Calculated properties

Fe3Pt12Al (P4/mmm), under biaxial strain of +2.25% in the (001) plane, other dimensions fixed; HISS; net spin moment: 0.49 Bohr magnetons per atom
Fe6CoSi (P4/mmm); SevenNet-0 (machine-learned potential); bulk modulus: 105 GPa
ZnNi5 (Cmmm), -1.5% [100] uniaxial strain; HSE06 (remark: doubtful: the cells may be in different spin or electronic states, so their differences needn't come from the stated change); D(E) averaged from about 0.2 eV below to about 0.2 eV above EF: 0.329 states/eV per atom; degree of spin polarisation around EF: -42.13 %; highest spin moment of any atom: 0.834 Bohr magnetons
IrPtNi3Al5 (P4mm), under biaxial strain of +2.4% in the (001) plane, other dimensions fixed; TASK; D(E) averaged from about 0.2 eV below to about 0.2 eV above EF: 0.314 states/eV per atom
CaHfN2 (Imma), P-1 configuration; r²SCAN; formation energy: -1.71 eV/atom
ScPtCuIn (F-43m); PET-OMat-S (machine-learned potential); bulk modulus: 119 GPa
CaPd4In2Sn (R-3m); PBEsol; lattice parameter a: 4.684 Å; c-axis lattice parameter: 22.76 Å; mass density: 9.378 g/cm3; nearest-neighbor distance averaged over all atoms: 2.764 Å
Cd2ZnO3 (P-3m1); LDA; calculated E_gap: 0.00 eV
BaAu2O2 (I41/amd); WC; second-order elastic constant C13: 71.48 GPa; second-order elastic constant C33: 187.6 GPa; second-order elastic constant C44: 9.85 GPa; Hill-averaged Poisson ratio: 0.390; vL (polycrystal): 3.145 km/s; vt (polycrystal): 1.334 km/s
ordered Sr0.5Ca0.5O (R-3m), -1% (0001) biaxial strain; PET-OMat-S+D3(BJ) (machine-learned potential); average volume per atom: 15.2 Å3/atom
ordered Sn0.5Si0.5O2 (R3m); MACE-MPA-0 (machine-learned potential); formation energy: -2.18 eV/atom
SrBr2 (strontium dibromide) (R-3m); HSE06+D3; bulk modulus: 11 GPa
NaInGa4Se8 (P-42m), with the lattice vectors of CuInGa4Se8; HSE06; calculated E_gap: 1.69 eV
As2SeO6 (Ccce); r²SCAN (remark: doubtful: it relaxed to a cell whose proportions differ from the given one's by over 8%); direction-averaged hole mass mh (harmonic mean): 0.540 mₑ; median optical transition energy E_med: 5.223 eV
ordered In0.25Al0.75Sb0.25As0.75 (P3m1), -1% (0001) biaxial strain; r²SCAN; calculated E_gap: 0.94 eV
Ba2Au3 (R-3m); MACE-MPA-0 (machine-learned potential); Hill-averaged shear modulus GH: 13.10 GPa; Young's modulus (Voigt–Reuss–Hill average): 34.54 GPa; second-order elastic constant C11: 56.93 GPa; second-order elastic constant C12: 35.70 GPa; second-order elastic constant C13: 19.32 GPa; second-order elastic constant C33: 37.01 GPa